We ran hybrid DFT (HSE06) on $\mathrm{Re_{Zn}}$ in wurtzite zinc oxide (P6$_{3}$mc, no. 186) (M$_{tot}$ = 2 μ_B at q = +3, M$_{tot}$ = 3 μ_B at q = +2) (remark: such values missed their lab check) and found that its reorganization energy in charge state +3, from the optimized geometry of charge state +2 is 1.38 eV, its Huang–Rhys factor in charge state +3, starting from the geometry of charge state +2 is 51, its effective phonon energy ħΩ in charge state +3, along the +3/+2 configuration coordinate is 24 meV, its effective phonon energy ħΩ in charge state +2, along the +3/+2 configuration coordinate is 26 meV and its emission linewidth at 0 K for hole capture by the +2 charge state is 0.46 eV.

We ran DD-r²SCAN on $\mathrm{Fe_{i}}$ in sapphire (aluminum oxide) (M$_{tot}$ = 3 μ_B at q = +1, M$_{tot}$ = 2 μ_B at q = 0) (remark: such values missed their lab check) and found that its reorganization energy in charge state +1, from the optimized geometry of charge state 0 is 1.32 eV, its Huang–Rhys factor in charge state +1, starting from the geometry of charge state 0 is 16, its effective phonon energy ħΩ in charge state +1, along the +1/0 configuration coordinate is 75 meV, its reorganization energy in charge state 0, from the optimized geometry of charge state +1 is 1.29 eV, its Huang–Rhys factor in charge state 0, starting from the geometry of charge state +1 is 16 and its effective phonon energy ħΩ in charge state 0, along the +1/0 configuration coordinate is 74 meV.